[r²SCAN] CoGe2 (Cmce): average energy of the filled Co d states = -1.82 eV